Calculated properties

## amorphous InGaZnO4 generated with a cooling rate of 3 K/ps, Zn atom (bonded to 4 O at 1.95 to 2.00 Å), defect-free quenched configuration #4
DFT (r2SCAN) results
remark: such values missed their lab check; a learned potential made the glass
C_Q(⁶⁷Zn): 10.2 MHz
electric-field-gradient (EFG) asymmetry η: 0.52

## In-Zn-O in the amorphous phase (In:Zn at. ratio 1:3), Zn atom (bonded to 4 O; 3.82 Å from the defect) at an O vacancy (charge +2; the missing O was bonded to 1 In and 3 Zn; nearest metals In at 2.1 Å, Zn at 2.3 Å, Zn at 2.7 Å, Zn at 3.1 Å and Zn at 3.2 Å)
HSE06 on r²SCAN geometries results
remark: such values missed their lab check; a learned potential made the glass
C_Q(⁶⁷Zn): 16.7 MHz

## amorphous In-Ga-Zn oxide (In:Ga:Zn = 1:3:6), Zn atom (bonded to 4 O; 3.75 Å from the defect) at interstitial H (charge -1; as a hydroxyl; nearest metals Zn at 2.4 Å, Zn at 2.7 Å, In at 2.7 Å, In at 2.7 Å and In at 2.8 Å)
HSE06 on r²SCAN geometries results
remark: such values missed their lab check; a learned potential made the glass; metals trap two of the electrons, and in HSE06 such forms are almost never as stable as charge +1; includes a lasting rearrangement of the glass
C_Q(⁶⁷Zn): -25.7 MHz

## In-Zn-O in the amorphous phase (In:Zn at. ratio 1:1), Zn atom (bonded to 4 O; 2.90 Å from the defect) at an O vacancy (charge +2; the missing O was bonded to 3 In; nearest metals In at 1.9 Å, In at 2.1 Å, In at 2.6 Å, Zn at 2.9 Å and Zn at 3.3 Å)
DFT (r2SCAN) results
remark: such values missed their lab check; a learned potential made the glass
C_Q(⁶⁷Zn): 22.0 MHz
electric-field-gradient (EFG) asymmetry η: 0.47